Calculated properties

| compound | system | method | remark | result |
|---|---|---|---|---|
| α-cristobalite SiO2(101) with 4.9 single silanols per nm² | reaction O-H* + HfCp(NMe2)3 → O-Hf(C5H5)(NMe2)2* + HNMe2 (first ligand exchange), 1.63 nm² cell | ωB97M-V//r2SCAN+rVV10 | not checked against measurements | adsorption energy of the reactant before it reacts (negative values mean binding) -1.10 eV; energy change on going from the separated reactants to the separated products -1.59 eV; energy of reaction from isolated reactants to isolated products, at the best site identified -1.83 eV; energy change from separated reactants to products still adsorbed on the surface -2.37 eV; product desorption energy 0.78 eV |
| H-terminated Si(110) (one H per surface Si atom) | etch step (*Si)(*SiH)2SiF + HCl(g) → (*SiH)2SiClF + *SiH (HCl breaking the Si-Si back bond), A_cell = 1.25 nm² | RPBE//r2SCAN+rVV10 | not checked against measurements | ΔE_ads prior to reaction (< 0 when bound) -0.01 eV; relative energy of the product (separated reactants = 0) -0.18 eV |